LaScGe2O7 (space group C2), neutral oxygen vacancy (site 2 of 4), calculated in a cell of 33 atoms by hybrid DFT (HSE06) -> calculated widest gap near the Fermi level 4.399 eV, calculated gap between filled and empty levels 4.399 eV
MgSnGe2O6 (space group R3) by DD-RSH-CAM -> calculated widest gap near the Fermi level 5.737 eV, calculated gap between filled and empty levels 5.737 eV
Ba2Zn2O2SeTe (space group P3m1), iodine incorporated on the selenium sublattice, 1/4 substitution by hybrid DFT (HSE06) (remark: doubtful) -> calculated widest gap near the Fermi level 0.844 eV, net spin moment of the cell 0.500 μB, largest spin moment on one atom 0.031 μB
Ga12Al2CN13 (space group C2) by hybrid DFT (HSE06) (remark: doubtful: the run may have ended in a false, metastable or unconverged electronic or spin state) -> calculated widest gap near the Fermi level 2.495 eV, largest spin moment on one atom 0.139 μB
LiZrRhSn (space group F-43m), palladium incorporated on the rhodium sublattice, 1/8 substitution by vdW-DF-C09 -> calculated widest gap near the Fermi level 1.183 eV, calculated gap between filled and empty levels 0.000 eV
zinc-blende InAs, molybdenum incorporated on the indium sublattice, 1/16 substitution by hybrid DFT (HSE06) -> calculated widest gap near the Fermi level 0.649 eV, calculated gap between filled and empty levels 0.000 eV; vs experiment: undoped InAs (F-43m): band gap = 0.35 eV (298 K)
IrPTe (space group P213) by hybrid DFT (HSE06) -> calculated widest gap near the Fermi level 1.567 eV, calculated gap between filled and empty levels 1.567 eV
B3P2As (space group Pmm2), silicon incorporated on the boron sublattice (site 2 of 4), 1/12 substitution by hybrid DFT (HSE06) -> calculated widest gap near the Fermi level 1.440 eV, calculated gap between filled and empty levels 0.000 eV
InGaSe2 (space group Pmma) by B1WC -> calculated widest gap near the Fermi level 1.443 eV, calculated gap between filled and empty levels 1.443 eV
K2TiS3 (space group C2/c), hafnium incorporated on the titanium sublattice, 1/4 substitution by revPBE0 -> calculated widest gap near the Fermi level 3.051 eV, calculated gap between filled and empty levels 3.051 eV
Rb2RhCo2S4 (space group Fmmm), iron incorporated on the cobalt sublattice, 1/8 substitution by GW (G0W0 from r²SCAN) -> calculated widest gap near the Fermi level 0.627 eV, calculated gap between filled and empty levels 0.627 eV
lithium niobate-type MgTiO3 by SCAN0 -> calculated widest gap near the Fermi level 6.141 eV, calculated gap between filled and empty levels 6.141 eV; vs experiment: MgTiO3 (R-3): band gap = 3.7 eV (298 K)
LaAgOSe (space group P4/nmm), neutral helium at an interstitial site, calculated in a cell of 32 atoms by PBEsol+D3(BJ) -> calculated widest gap near the Fermi level 1.234 eV, calculated gap between filled and empty levels 1.234 eV
K2NaAlP2 (space group Ibam) by DFT (r2SCAN) -> calculated widest gap near the Fermi level 2.100 eV, calculated gap between filled and empty levels 2.100 eV
CdI2 (space group P-3m1), tellurium incorporated on the iodine sublattice (site 2 of 5), 1/30 substitution by HISS -> calculated widest gap near the Fermi level 1.718 eV, calculated gap between filled and empty levels 1.175 eV, net spin moment of the cell 1 μB, largest spin moment on one atom 0.525 μB; vs experiment: undoped CdI2 (phase not stated): band gap = 3.1 eV (bulk)
SnPt4S7Se3 (space group P3m1), bismuth incorporated on the platinum sublattice (site 3 of 4), 1/12 substitution by r²SCAN+D3(BJ) -> calculated widest gap near the Fermi level 0.220 eV, calculated gap between filled and empty levels 0.000 eV